DFT results

crystal, space group, case, theory, result
MnAuSn, F-43m, "double counting: following, bands: r2scan, kelvin: 600, wavelength: 5000", "r²SCAN+DMFT at 600 K, paramagnetic, from the conductivity under 0.5 eV", "ħω_p (DMFT, σ(ω) integrated from 0 to 0.5 eV) 5.30 eV"
KTaO2 (10-10) surface, P63/mmc, -, DFT (r2SCAN), γ_surf 1.1 J/m²